First-principles data

formula & symmetry & system & theory & remark & result & observed \\
\hline
gallium(III) arsenide (GaAs) & - & - & rVV10 & doubtful: the gap is so narrow that the bands may be inverted & orientationally averaged effective hole mass (harmonic average) 0.039 m0 & hole mass = 0.48 m_e \\
InScN$_2$ & P$\bar{4}$m2, tetragonal & - & GGA-PBEsol & - & orientationally averaged effective hole mass (harmonic average) 1.111 m0; isotropic shear modulus μ (Hill approximation) 44.19 GPa; VRH Young's modulus 120.0 GPa; elastic tensor component C$_{11}$ 232.0 GPa; elastic tensor component C$_{12}$ 75.98 GPa & - \\
cadmium germanium nitride (CdGeN$_2$) & R$\bar{3}$m, rhombohedral & - & mBJ & - & orientationally averaged effective hole mass (harmonic average) 0.681 m0 & - \\
2H-CuGaO2 & P63/mmc & - & r²SCAN & doubtful & orientationally averaged effective hole mass (harmonic average) 3.496 m0 & - \\
germanium carbide (GeC) & R$\bar{3}$m, rhombohedral & +3% uniaxial strain along [1-100], other dimensions held & r2SCAN+D3(BJ) & - & orientationally averaged effective hole mass (harmonic average) 0.280 m0 & - \\
B$_2$NP & P$\bar{4}$m2, tetragonal & - & GGA-PBEsol & - & orientationally averaged effective hole mass (harmonic average) 0.300 m0; isotropic shear modulus μ (Hill approximation) 212.3 GPa; VRH Young's modulus 490.2 GPa; elastic tensor component C$_{11}$ 523.3 GPa; elastic tensor component C$_{12}$ 52.76 GPa & - \\
hexagonal trilithium antimonide & P6$_3$/mmc, hexagonal & - & GGA-PBEsol & - & orientationally averaged effective hole mass (harmonic average) 0.439 m0 & - \\
B1 barium monotelluride & - & +1% biaxial strain in the (001) plane & revPBE & - & orientationally averaged effective hole mass (harmonic average) 0.293 m0 & - \\
wurtzite cadmium(II) sulfide & P6$_3$mc, hexagonal & at 3 GPa & PBE+D3 & - & orientationally averaged effective hole mass (harmonic average) 0.357 m0 & CdS (wurtzite, P63mc) at ambient pressure: hole mass = 0.8 m_e \\
MgGeN2 & R-3m & - & GLLB-SC & - & orientationally averaged effective hole mass (harmonic average) 0.754 m0 & - \\
MgZn3Te4 & I-42m & - & PBE+D3(BJ) & - & orientationally averaged effective hole mass (harmonic average) 0.242 m0 & - \\
O3-sodium cobalt oxide & R$\bar{3}$m, rhombohedral & - & GLLB-SC & doubtful & orientationally averaged effective hole mass (harmonic average) 3.902 m0 & - \\
Ga2AlN3 & P3m1 & +2% biaxial strain in the (0001) plane & GGA-PBE & - & orientationally averaged effective hole mass (harmonic average) 0.474 m0; ΔE vs. the undeformed cell 11.26 meV atom⁻¹; half-trace of the in-plane stress tensor (compression negative) 8.003 GPa & - \\
silicon(IV) selenide (SiSe$_2$) & P3$_2$21, trigonal & - & GGA-PBEsol & - & orientationally averaged effective hole mass (harmonic average) 0.804 m0; isotropic shear modulus μ (Hill approximation) 11.29 GPa; VRH Young's modulus 29.86 GPa; elastic tensor component C$_{11}$ 37.90 GPa; elastic tensor component C$_{12}$ 25.34 GPa & - \\
zinc(II) selenide (ZnSe) & - & - & GGA-PBE & - & orientationally averaged effective hole mass (harmonic average) 0.219 m0 & hole mass = 0.6 m_e (zincblende) \\
Cs$_2$SnBr$_2$Cl$_4$ & I4/mmm, tetragonal & - & r²SCAN & doubtful & orientationally averaged effective hole mass (harmonic average) 1.480 m0 & - \\